Simulation summary

When Pt_{Al} in ordered Ga0.25Al0.75P [P-43m] (chemically ordered alloy) is calculated with r2SCAN with HSE06 band edges (remark: such peaks were too low in GaN), the luminescence peak if a centre of charge -1 captures a hole radiatively is 1.08 eV.